According to DFT-LDA, SnIn2ZnO6 [R3, No. 146] (remark: doubtful: it includes the strain energy of another functional's geometry) has a formation enthalpy of -1.86 eV/atom.